Computed values

BaBeSnO4 (Cm, #8) by GGA-PBEsol → E_f -2.28 eV/atom
Cs2HfSe3 (Cmcm, #63) by SCAN (remark: doubtful: it includes the strain energy of another functional's geometry) → E_f -1.58 eV/atom
La3ScO6 (R-3, #148) by r²SCAN → E_f -3.72 eV/atom
Ba2AuAs (Fm-3m, #225) by PBEsol+D3(BJ) → E_f -0.95 eV/atom
Y2Pt3CuAl2 (P3m1, #156) by GGA-PBEsol → E_f -1.00 eV/atom
Ti4AsInN2 (P-6m2, #187) by HSE06 (remark: doubtful: it includes the strain energy of another functional's geometry) → E_f -1.28 eV/atom
Fr2ZnH4 (I4/mmm, #139) by GGA-PBEsol → E_f -0.10 eV/atom
V4GaPb (P4/mmm, #123) by r²SCAN → E_f -0.01 eV/atom
Cs3Au2I (P4/mmm) by GGA-PBEsol → E_f -0.67 eV/atom
CoC2N2SeS (Cm, #8) by vdW-DF2 (remark: doubtful) → E_f 0.05 eV/atom
BaCuAl3 (I4mm, #107) by LDA (remark: doubtful: it includes the strain energy of another functional's geometry) → E_f -0.25 eV/atom
tetragonal antiperovskite Li2HOCl by HSE06+D3(BJ) → E_f -1.83 eV/atom